{"compound": "TiNbC2", "space_group": "R-3m", "system": "W substituting for Ti, 1 in 7", "method": "LAK", "remark": "doubtful: it includes the strain energy of another functional's geometry", "ΔE_sub [eV]": 2.18}
{"compound": "rhombohedral Al₃V₃N₈", "space_group": "R3, rhombohedral", "system": "C replacing N (C(N)) (next to 3 Al), C doping level: 12.5%", "method": "revTPSS", "calculated width of the largest electronic gap close to EF [eV]": 0.788, "calculated gap between the highest occupied and lowest unoccupied levels [eV]": 0.000}
{"compound": "rocksalt titanium nitride", "observed": "a = 4.23 Å", "method": "PBE", "lattice parameter a [Å]": 4.248}
{"compound": "InGaAlAs3", "space_group": "P3m1", "system": "(11-20) surface, 6.3 Å film", "method": "LDA", "conduction band minimum below the vacuum level [eV]": 4.80}
{"compound": "(1 1 0) orthorhombic IrWO₅ surface", "space_group": "Amm2, orthorhombic", "system": "4.1 Å slab", "method": "SevenNet-l3i5 (machine-learned potential)", "surface formation energy [J m⁻²]": 0.86}
{"compound": "monoclinic SnGeSSe", "space_group": "Pm, monoclinic", "system": "sheet, 1 ML", "method": "LDA", "remark": "doubtful", "conduction band minimum below the vacuum level [eV]": 3.40}
{"compound": "W₂MoS₃Se₃", "system": "sheet", "method": "PBE+rVV10L", "remark": "doubtful", "IP [eV]": 5.33}
{"compound": "(0001) hexagonal ordered Zr₀.₂₅Ti₀.₇₅ surface", "space_group": "P6₃/mmc, hexagonal", "system": "4.7 Å slab", "observed": "bulk Zr0.25Ti0.75 (alloy, α (hcp), P63/mmc): band gap = 0 eV (a metal, no gap)", "method": "rev-vdW-DF2", "calculated band gap [eV]": 0.00}
{"compound": "(112̄0) rhombohedral HgCdSeTe surface", "space_group": "R3m, rhombohedral", "system": "6.8 Å slab", "method": "SCAN", "remark": "doubtful: it includes the strain energy of another functional's geometry", "surface formation energy [J m⁻²]": 0.25}
{"compound": "(1 1 1) cubic IrSi₂ surface", "space_group": "Fm3̄m, cubic", "system": "6.6 Å slab", "method": "vdW-DF-C09", "D(E) averaged from about 0.2 eV below to about 0.2 eV above EF [states/eV per atom]": 0.507}
{"compound": "(1 1 0) tetragonal RuNiGe₂ surface", "space_group": "P4/mmm, tetragonal", "system": "4.3 Å slab", "method": "r2SCAN", "D(E) averaged from about 0.2 eV below to about 0.2 eV above EF [states/eV per atom]": 0.585}
{"compound": "monoclinic Hf₂SSe₂Te", "space_group": "Pm, monoclinic", "method": "r2SCAN+D3(BJ)", "mean atomic volume [A^3/atom]": 26.1}